With r2SCAN+U, we obtain for La2 Mn1 O6 (space group C2/c) a root-mean-square displacement of lanthanum atoms along a at 298 K of 0.084 Å, an rms displacement of La along the b axis at 298 K of 0.075 Å, a 298 K rms displacement ⟨u_c²⟩^(1/2) of lanthanum atoms of 0.073 Å, a root-mean-square displacement of manganese atoms along a at 298 K of 0.082 Å, an rms displacement of Mn along the b axis at 298 K of 0.077 Å and a 298 K rms displacement ⟨u_c²⟩^(1/2) of manganese atoms of 0.078 Å.

With r2SCAN meta-GGA, we obtain for FeAsS (iron arsenic sulfide) (space group P21/c) a root-mean-square displacement of iron atoms along a at 298 K of 0.050 Å, an rms displacement of Fe along the b axis at 298 K of 0.050 Å, a 298 K rms displacement ⟨u_c²⟩^(1/2) of iron atoms of 0.050 Å, a root-mean-square displacement of arsenic atoms along a at 298 K of 0.058 Å, an rms displacement of As along the b axis at 298 K of 0.056 Å and a 298 K rms displacement ⟨u_c²⟩^(1/2) of arsenic atoms of 0.059 Å.

With r2SCAN meta-GGA, we obtain for As1 La1 S1 (space group Pnma) a root-mean-square displacement of sulfur atoms along a at 298 K of 0.088 Å, an rms displacement of S along the b axis at 298 K of 0.080 Å and a 298 K rms displacement ⟨u_c²⟩^(1/2) of sulfur atoms of 0.082 Å.

Calculations on HfGe2 (hafnium digermanide) (space group Cmcm) with r2SCAN meta-GGA yield a root-mean-square displacement of hafnium atoms along a at 298 K of 0.063 Å, an rms displacement of Hf along the b axis at 298 K of 0.065 Å, a 298 K rms displacement ⟨u_c²⟩^(1/2) of hafnium atoms of 0.064 Å, a root-mean-square displacement of germanium atoms along a at 298 K of 0.070 Å, an rms displacement of Ge along the b axis at 298 K of 0.080 Å and a 298 K rms displacement ⟨u_c²⟩^(1/2) of germanium atoms of 0.067 Å.